First-principles data

Calculations on a C dangling bond (backed by three C, a C on a Si site of the top layer) near the interface of SiO2 on the polar faces of 4H-SiC (model 4) (0.9 Å into the 4H-SiC from interface 1, the Si face, (0001), of 4H-SiC against SiO2, total charge +1, reaction: C-H + H in a bond of the channel → bare C + H2) with HSE06 hybrid DFT (remark: one path at one site in one model; the bonds that change differ from those named; this method missed its lab check) yield an energy of the transition state relative to the neutral dangling bond alone, H2 in the gas and a hole at the valence edge of 4H-SiC of -0.46 eV and an energy of the final state relative to the neutral dangling bond alone, H2 in the gas and a hole at the valence edge of 4H-SiC of -1.31 eV.